{"formula": "Pd2Se3", "sg": "R-3c, #167", "xc": "r2SCAN", "elastic modulus c11 [GPa]": 144, "elastic modulus c12 [GPa]": 87.4, "elastic modulus c13 [GPa]": 86.7, "elastic modulus c33 [GPa]": 110, "elastic modulus c44 [GPa]": 26.5, "elastic modulus c14 [GPa]": -0.8}
{"formula": "MnSiO3", "sg": "P21/c", "xc": "r2SCAN+U", "elastic modulus c46 [GPa]": -6.3}
{"formula": "Co4ZnAl5", "sg": "P4/mmm, #123", "xc": "r2SCAN", "elastic modulus c11 [GPa]": 242, "elastic modulus c12 [GPa]": 114, "elastic modulus c13 [GPa]": 111, "elastic modulus c33 [GPa]": 222, "elastic modulus c44 [GPa]": 129, "elastic modulus c66 [GPa]": 139}
{"formula": "C14H9BrOS", "sg": "P21", "xc": "r2SCAN+rVV10", "elastic modulus c11 [GPa]": 21.3, "elastic modulus c12 [GPa]": 10.5, "elastic modulus c13 [GPa]": 6.0, "elastic modulus c22 [GPa]": 16.5, "elastic modulus c23 [GPa]": 10.4, "elastic modulus c33 [GPa]": 24.9}
{"formula": "Sr2CuGeSi2", "sg": "Fmmm, #69", "xc": "r2SCAN", "elastic modulus c44 [GPa]": 39.3, "elastic modulus c55 [GPa]": 64.9, "elastic modulus c66 [GPa]": 39.0}
{"formula": "Ba3V2S8", "sg": "R-3m, #166", "xc": "r2SCAN+rVV10", "elastic modulus c11 [GPa]": 66.0, "elastic modulus c12 [GPa]": 31.7, "elastic modulus c13 [GPa]": 27.4, "elastic modulus c33 [GPa]": 99.2, "elastic modulus c44 [GPa]": 17.6, "elastic modulus c14 [GPa]": 1.5}
{"formula": "SrCuSbTe3", "sg": "P21/m, #11", "xc": "r2SCAN+rVV10", "elastic modulus c44 [GPa]": 18.1, "elastic modulus c55 [GPa]": 17.3, "elastic modulus c66 [GPa]": 34.5, "elastic modulus c15 [GPa]": -0.8, "elastic modulus c25 [GPa]": -1.3, "elastic modulus c35 [GPa]": 0.3}
{"formula": "HfZrPd2Cu2In2", "sg": "P-4m2, #115", "xc": "r2SCAN", "elastic modulus c11 [GPa]": 226, "elastic modulus c12 [GPa]": 75.4, "elastic modulus c13 [GPa]": 132, "elastic modulus c33 [GPa]": 166, "elastic modulus c44 [GPa]": 75.6, "elastic modulus c66 [GPa]": 19.4}
{"formula": "BaMn2V2O8", "sg": "R-3, #148", "xc": "r2SCAN+U", "elastic modulus c15 [GPa]": 4.4}
{"formula": "ErRhB4", "sg": "Pbam, #55", "xc": "r2SCAN", "elastic modulus c44 [GPa]": 122, "elastic modulus c55 [GPa]": 134, "elastic modulus c66 [GPa]": 213}
{"formula": "Mg3InSn2", "sg": "Cmmm, #65", "xc": "r2SCAN", "elastic modulus c44 [GPa]": 10.9, "elastic modulus c55 [GPa]": 11.6, "elastic modulus c66 [GPa]": 17.3}
{"formula": "Sc6Rh5", "sg": "Immm", "xc": "r2SCAN", "elastic modulus c11 [GPa]": 190, "elastic modulus c12 [GPa]": 78.9, "elastic modulus c13 [GPa]": 105, "elastic modulus c22 [GPa]": 236, "elastic modulus c23 [GPa]": 71.3, "elastic modulus c33 [GPa]": 190}